First-principles data

At the LAK on r²SCAN geometries level, AlSb (F-43m) with Be on 1.56% of the Al sites (2.7×10²⁰ cm⁻³) (periodic array of neutral dopants, at the undoped r2SCAN+rVV10 lattice, no spin-orbit coupling) (remark: not checked against measurements) shows a Fermi level below the valence band edge of 0.114 eV and a Fermi level below the conduction band edge of 1.741 eV.

According to r2SCAN meta-GGA, an H atom (neighbours Zn at 1.78 Å (which has 3 O), In at 1.86 Å (4 O); nearest O at 2.70 and 2.70 Å) at an O vacancy holding one H (charge 0; as H on metal; the missing O was bonded to 1 In, 1 Ga and 1 Zn; nearest metals Ga at 2.1 Å, Zn at 2.2 Å, In at 2.2 Å, Zn at 3.3 Å and Zn at 3.5 Å) in amorphous oxide with a metal composition of In:Ga:Zn = 1:3:6 (remark: not checked against measurements; a learned potential made the glass; it may ionize in a larger cell; this form is never the stable one in HSE06) has an isotropic ¹H hyperfine coupling of 29.7 MHz, a principal ¹H hyperfine value (smallest in size) of 23.8 MHz, a principal ¹H hyperfine value (middle in size) of 24.4 MHz and a principal ¹H hyperfine value (largest in size) of 41.0 MHz.

At the PBEsol on r²SCAN geometries level, a struck W lattice atom in WSe₂ (2H, atom with 6 Se neighbours, 150-atom supercell, 0 K, lattice constants from r2SCAN+rVV10, PKA direction ≈3° from [101̄0], 65° from the direction to a bonded neighbour, path passing 1.5 Å from the W atom 2.9 Å along it, one MD run with a 29.7 eV PKA) (remark: not checked against measurements) shows a potential energy over the perfect crystal's (at the trajectory's highest frame) of 23.66 eV.

At the r²SCAN+rVV10 level, monolayer TiOCl₂ in the NbOI₂ structure (lowest form kept from a search in a 1×2 cell, on the polar form's lattice, space group Pmm2) (remark: not checked against measurements; only roughly relaxed, and may have returned to the polar or another known form) shows an energy relative to the polar form of -1 meV per 8-atom cell, a magnitude of the electrostatic potential step across it of 0.00 V and a thickness between its outer atomic planes of 3.36 Å.

According to DD-r²SCAN, a hydrogen–tungsten defect pair (Hᵢ–W_Hf) in ordered Hf₀.₅Zr₀.₅O₂ in No. 7 (overall spin moment 2 μB when the defect charge is -1, 1 μB when it is -2, metastable arrangement when it is -1) (remark: such barriers missed their lab check, and real ones can be far lower) has a Marcus capture barrier (electron capture at charge -1) of 0.00 eV.

At the B3LYP-D4/C-PCM level, the aqueous ScF₂(H₂O)-NHSc(OH)₂(H₂O) + OH⁻ reaction (Sc–N cleavage, ScN cluster model) (3 more waters included explicitly, 1 mol dm⁻³ etchant, proceeds by hydrolysis) (remark: this method missed its lab check; the metal has fewer neighbors than in many solids, so may react far more easily than its film; the metal may hold too few waters; ωB97M-V's barriers on metals are below measured ones; forms with a further bridge, which can be much lower, were left out) shows a Gibbs energy rise at 25 °C (between the two points that set ωB97M-V's barrier) of 53.7 kJ/mol.

According to TASK on r²SCAN+rVV10 geometries, (001)-oriented polar orthorhombic Hf₀.₅Zr₀.₅O₂ (space group Pca2_1) between short-circuited (110)-oriented molybdenum electrodes (film: ordered alloy of 8 cation planes, biaxial strain: +1%, electrodes: bcc Mo strained to the film, interfaces: abrupt, single domain, P reference: cubic fluorite) (remark: not checked against measurements) has an out-of-plane electric field in the film (negative if it opposes the polarization) of -1.4 MV/cm.

According to PBE0-D3(BJ)/SMD//B3LYP-D4, the oxidation of SiH₂F-SiH₃ (a cluster analogue of silicon) at its Si-Si linkage by H₂O₂ plus NH₃ in aqueous media (microsolvated by 3 additional waters, 1 M etchant with its components preassociated, oxidation via a stepwise route) (remark: this method missed its lab check; the change with temperature is unreliable) has a log10 of the Eyring rate per bond in s⁻¹ (80 °C, 1 mol/L of preassociated etchant) of 7.9.